DFT results

a chalcopyrite beryllium silicon nitride(102) slab in I-42d, tetragonal was studied in DFT (r2SCAN), where its surface formation energy equals 2.86 J m⁻².
The (001) surface of ZrTi2Ga5 in I4/mmm was studied in r2SCAN+rVV10, where its surface formation energy equals 1.83 J m⁻².
Within DFT (r2SCAN), a CuGe2As3(101) slab in Cc, monoclinic is found to have a surface formation energy of 0.69 J m⁻².
The (110) surface of ZrIr2 in Fd-3m was studied in DFT (r2SCAN), where its surface formation energy equals 2.16 J m⁻².
a wurtzite gallium monophosphide(10-10) slab was studied in DFT (r2SCAN), where its surface formation energy equals 0.78 J m⁻². When GaP (F-43m) is measured, the surface energy is 2 J/m² (single crystal, (111) face, indentation bend fracture).
a Ga16Rh7Zr6(331) slab in Fm-3m, cubic was studied in DFT (r2SCAN), where its surface formation energy equals 1.56 J m⁻².
Within DFT (r2SCAN), a PtCuBiS2(130) slab in Cmc2_1, orthorhombic is found to have a surface formation energy of 0.43 J m⁻².
The (012) surface of CuGaTeS in I212121 was studied in DFT (r2SCAN), where its surface formation energy equals 0.37 J m⁻².
a HgAu2Eu(110) slab in Cmcm, orthorhombic was studied in DFT (r2SCAN), where its surface formation energy equals 0.52 J m⁻².
Within DFT (r2SCAN), the (10-12) surface of AgScSe2 in P-3m1 is found to have a surface formation energy of 0.35 J m⁻².
a Sn11CdBa4O16(001) slab in Pm, monoclinic was studied in DFT (r2SCAN), where its surface formation energy equals 0.40 J m⁻².
Within r2SCAN+rVV10, the (0001) surface of SrGaSn in P63/mmc is found to have a surface formation energy of 0.92 J m⁻².
Within DFT (r2SCAN), an In5La(101) slab in Immm, orthorhombic (remark: perhaps lowered by a distortion) is found to have a surface formation energy of 0.65 J m⁻².
Within DFT (r2SCAN), a Nb3B2(001) slab in P4/mbm, tetragonal is found to have a surface formation energy of 3.49 J m⁻².
Within DFT (r2SCAN), a BiMg2O6P(130) slab in Cmcm, orthorhombic is found to have a surface formation energy of 0.86 J m⁻².
Within DFT (PBEsol), an Al4Au4Sr3(110) slab in I-43m, cubic is found to have a surface formation energy of 0.92 J m⁻².
Within DFT (r2SCAN), a (001) slab of rubidium zinc phosphate (RbZnPO4) in P2_1, monoclinic is found to have a surface formation energy of 0.60 J m⁻².
a scheelite-type BiLiF4(100) slab was studied in r2SCAN+rVV10, where its surface formation energy equals 0.60 J m⁻².
Within DFT (r2SCAN), a Zn5Ca2Si(150) slab in Cmcm, orthorhombic is found to have a surface formation energy of 0.93 J m⁻².
an AlFe8(100) slab in I4/mmm, tetragonal was studied in DFT (r2SCAN), where its surface formation energy equals 2.26 J m⁻².
Within r2SCAN+rVV10, a CuAg7Ba8Te8F8(101) slab in I-4m2, tetragonal is found to have a surface formation energy of 0.61 J m⁻².
Within DFT (r2SCAN), the (221) surface of Sr2Pd6Ge in C2/m is found to have a surface formation energy of 1.11 J m⁻².
The (112) surface of Sc2MgRh4Ge3 in P-4m2 was studied in DFT (r2SCAN), where its surface formation energy equals 1.09 J m⁻².
Within DFT (r2SCAN), an Y2Ba9Si6O24(10-14) slab in R-3, rhombohedral is found to have a surface formation energy of 0.97 J m⁻².
The (10-11) surface of Ta2V3Mn in R-3m (no spin) was studied in DFT (r2SCAN), where its surface formation energy equals 3.40 J m⁻².
The (110) surface of Mn3Co4Ga in Im-3m was studied in DFT (r2SCAN), where its surface formation energy equals 2.19 J m⁻².
Within DFT (r2SCAN), a Pt3Si4(20-3) slab in C2/m, monoclinic is found to have a surface formation energy of 1.15 J m⁻².
Within DFT (PBEsol), the (211) surface of Ni5S8 in F-43m (no spin) is found to have a surface formation energy of 0.63 J m⁻².
Within DFT (r2SCAN), a CuCo(01-12) slab in R-3m, rhombohedral is found to have a surface formation energy of 1.95 J m⁻².
an InSm3C(100) slab in Pm-3m, cubic was studied in DFT (r2SCAN), where its surface formation energy equals 1.04 J m⁻².
Within r2SCAN+rVV10, a (111) slab of strontium tellurate (SrTeO4) in P2_1/c, monoclinic is found to have a surface formation energy of 0.81 J m⁻².
Within DFT (r2SCAN), an Ag24Sb7AsS32(110) slab in Cm, monoclinic is found to have a surface formation energy of 0.19 J m⁻².